{"formula": "ZrNiAs", "sg": "P63/mmc", "xc": "r2SCAN", "elastic constant C33 [GPa]": 216.7, "elastic constant C44 [GPa]": 85.26, "Poisson's ratio (Hill average)": 0.291, "longitudinal speed of sound in a polycrystal [km/s]": 5.870, "transverse speed of sound in a polycrystal [km/s]": 3.187, "elastic Debye temperature [K]": 420.3}
{"formula": "RbBC", "sg": "#194", "xc": "TM", "remark": "doubtful: it includes the strain energy of another functional's geometry", "energy of formation [eV/atom]": 0.39}
{"formula": "ordered CaHf0.5Zr0.5Sb0.5P1.5", "sg": "#6", "case": "ε_biax = -1% in the (001) plane", "xc": "HSE03+SOC", "volume [Å³/atom]": 22.4}
{"formula": "W2Ta2Si7Ge", "sg": "I4mm", "xc": "MS-PBEl", "volume [Å³/atom]": 14.1}
{"formula": "TiMo3Si2C6", "sg": "P3m1", "case": "+1.5% uniaxial strain along [0001], other dimensions held", "xc": "r2SCAN", "mean distance to the nearest neighbour [Å]": 1.967, "shortest distance from Ti to its first shell of neighbours [Å]": 1.988, "longest distance from Ti to its first shell of neighbours [Å]": 2.166}
{"formula": "Cs4AuBr2Cl", "sg": "#10", "xc": "mBEEF", "volume [Å³/atom]": 49.1}
{"formula": "NaLi2Sb", "sg": "#38", "xc": "LDA", "volume [Å³/atom]": 28.3}
{"formula": "YCd5", "sg": "#216", "xc": "r2SCAN", "density [g/cm³]": 7.780, "mean distance to the nearest neighbour [Å]": 3.067, "lattice constant a [Å]": 8.222, "mean distance from the Cd site to its first shell of neighbours [Å]": 3.123}